trigonal AsGa<sub>2</sub>P in P3m1; LDA; mean atomic volume 21.2 Å³ per atom
trigonal Al<sub>4</sub>GaInP<sub>6</sub> in P3m1; LDA; electron effective mass m* 0.34 m_e
MgCu2 in Fd-3m, Pt substituting for Cu, 1 in 16; PBE; DOS within ~0.4 eV of E<sub>F</sub> 0.371 states/eV per atom
NiCuAl3 in P3m1; EAM (force field); mean atomic volume 15.9 Å³ per atom
AlB2-type B<sub>2</sub>Hf; LDA; DOS within ~0.4 eV of E<sub>F</sub> 0.089 states/eV per atom
monoclinic Co<sub>2</sub>Fe<sub>2</sub>Mn(001) in C2/m, 9.1 Å thin film; PBE; nearest-neighbor distance averaged over all atoms 2.403 Å; slab thickness between the outermost nuclei 7.884 Å; minimum interatomic distance 2.351 Å
cubic Cs<sub>2</sub>I<sub>6</sub>Zr, Sb<sub>Zr</sub> center, substitution level 1/4; r2SCAN; cell parameter a 11.84 Å; average distance from the dopant site to its 6 nearest neighbors 2.937 Å; relative variation of the volume per atom 0.344 %
tetragonal Pb<sub>2</sub>SSe(100) in P4/nmm, 8.6 Å thin film; WC (remark: doubtful: it includes the strain energy of another functional's geometry); surface energy σ 0.44 J m-2
Rh2O3(II)-type Al<sub>2</sub>O<sub>3</sub>(100), 3.5 Å thin film; r2SCAN (remark: doubtful: it includes the strain energy of another functional's geometry); surface energy σ 1.70 J m-2 [experiment: Al2O3 (phase not stated): mean surface energy 0.905 J/m² (polycrystal)]
MoSeTe, Br<sub>Te</sub> center (site 1 of 2) in a sheet, 25% Br doping; r²SCAN+SOC; calculated gap between the highest occupied and lowest unoccupied levels 0.000 eV
Hf4Ti3IrSi8 in Pm, neutral Si vacancy (site 6 of 8), 32-atom cell; r²SCAN+rVV10; DOS within ~0.4 eV of E<sub>F</sub> 0.412 states/eV per atom
rocksalt HLi(110), 5.6 Å thin film; PBEsol; ionization potential (IP) 4.37 eV